According to HSE06, an O vacancy near the SiO2/polar-GaN interfaces (2.5 Å into amorphous SiO2 from interface 1 (Ga face, (0001), of GaN), site bonded to 2 Si) (remark: one site in one model; a metastable level; this method missed its lab check; includes rebonding) has a defect transition level above the valence band of GaN for charge +1 → 0, without lattice relaxation after the transition of 2.81 eV, a reorganization energy in the final charge state, q = +1 → 0 of 1.98 eV, a defect transition level above the valence band of GaN for charge 0 → +1, without lattice relaxation after the transition of -0.21 eV, a reorganization energy in the final charge state, q = 0 → +1 of 1.04 eV and a configuration-coordinate difference ΔQ between the +1 and 0 charge states of 2.7 amu^½ Å.